Simulation summary

DFT (LDA) predicts that LiCaP (space group P-62m) has a volume of 18 Å³/atom.